Within rigid-ion Morse (force field), rhombohedral magnesium zinc oxide (MgZn4O5) (R3m) (external pressure of 10 GPa) is found to have a volume of 11 Å³ per atom.
orthorhombic TiGe2O6 (C222) was studied in PET-OMat-S (machine-learned potential), where its volume equals 18 Å³ per atom.
Within DFT (PBE), tetragonal Cs2Pb2Cl3Br3 (P-4m2) is found to have a volume of 41 Å³ per atom.
rhombohedral lithium manganese vanadium oxide (Li2MnV3O8) (R3m) was studied in DFT (PBEsol), where its energy of formation equals -2.3 eV per atom.
A two-dimensional (2D) nanosheet of GeSe was studied in rVV10 (remark: doubtful), where its mean electron mass equals 0.19 electron masses.
Within PBE+D3(BJ), 1T-HfSe2 (under biaxial strain of -0.5% in the (0001) plane) is found to have a lowest optical phonon at the zone centre (negative if imaginary) of 93.98 cm⁻¹.
Within HSEsol, trigonal calcium zinc oxide (CaZn5O6) (P3m1) is found to have a calculated smallest direct gap of 2.406 eV.
trigonal GaAlAsSb (P3m1) (under biaxial strain of -0.8% in the (0001) plane) was studied in DFT (PBE), where its lattice constant a equals 4.177 Å, its lattice constant c equals 6.973 Å, its density equals 4.625 g/cm³, its mean distance to the nearest neighbour equals 2.536 Å, its shortest distance from Al to its first shell of neighbours equals 2.529 Å and its longest distance from Al to its first shell of neighbours equals 2.701 Å.